Calculated properties

Compound  Space group  System  Theory  Remark  Result
orthorhombic WP(100) slab  -  11.5 Å film  PBE  -  surface energy γ 2.22 J m⁻²
In₃P₂As  No. 164  v(In)⁰ defect (next to 3 As and 3 P), 24-atom cell  LAK  doubtful  DOS within ~0.4 eV of E_F 0.499 states/eV per atom